Calculated properties

Ba2Rh in P63mc, hexagonal; DFT (r2SCAN); V/N 43.3 Å3/atom
Ca2Al4Se3S5 in P1; DFT (LDA); V/N 21.8 Å3/atom
BeLiVO4 in I-4, tetragonal, +0.75% biaxial strain in the (100) plane; optB88-vdW; theoretical min. direct gap 3.522 eV
CsSnGaF6 in P1, triclinic; DFT (LDA); CBM effective mass 0.87 m_e
ordered MgSe0.125S0.125Te0.75 in Pm, monoclinic; PET-OMat-S (machine-learned potential); G_VRH 13.38 GPa; Young's modulus (Voigt–Reuss–Hill average) 35.74 GPa; maximum zone-centre vibrational frequency of the computational cell 302.9 1/cm; formation energy referenced to the Pmn21 phases of Mg4STe3 and Mg4SeTe3 0.820 meV atom⁻¹; VRH Poisson's ratio 0.336; longitudinal sound speed in the polycrystalline material 3.937 km s⁻¹
CoMo in Pm-3m, cubic; DFT (r2SCAN) (remark: not the ground state; without LO-TO splitting); highest Γ-point phonon frequency 230 1/cm
H4GeNCl3 in R3, rhombohedral; r2SCAN+D3(BJ); minimum optical phonon frequency ω_min at the Γ point (imaginary modes negative) 46.45 1/cm
Sc2Pd2Zn in Immm; DFT (PBEsol); ρ(300 K) 25.7 uOhm cm
CsGeSb in P3m1, trigonal; WC; elastic stiffness c44 20.48 GPa; VRH Poisson's ratio 0.264; longitudinal sound speed in the polycrystalline material 3.109 km s⁻¹; transverse wave speed cT in a polycrystalline solid 1.761 km s⁻¹; elastic Debye temperature θD 178.1 K
K2CaGeO4 in I-4, tetragonal; vdW-DF-C09; CBM effective mass 0.44 m_e
beta-lutetium pyrosilicate; WC; E_f -3.34 eV per atom
ordered Mg0.5Cd0.5SiP2 in I-4, tetragonal; HISS+SOC; theoretical energy gap 2.39 eV
CaMo2O5 in P21/m, monoclinic, +3% biaxial strain in the (100) plane; hybrid DFT (HSE06) (remark: doubtful: the cell isn't fully relaxed); theoretical energy gap 0.21 eV
RbNaZn2P2 in P-3m1; GAM; direction-averaged hole mass mh (harmonic mean) 0.231 m_e; G_VRH 22.47 GPa; Young's modulus (Voigt–Reuss–Hill average) 55.73 GPa; elastic stiffness c11 109.4 GPa; elastic stiffness c12 39.64 GPa
HgMg3O4 in P-4m2; DFT (PBEsol) (remark: doubtful); direction-averaged hole mass mh (harmonic mean) 1.083 m_e
NaCdIrH6 in F-43m, cubic; DFT (PBEsol); direction-averaged hole mass mh (harmonic mean) 0.827 m_e; G_VRH 28.92 GPa; Young's modulus (Voigt–Reuss–Hill average) 74.97 GPa; elastic stiffness c11 97.91 GPa; elastic stiffness c12 43.08 GPa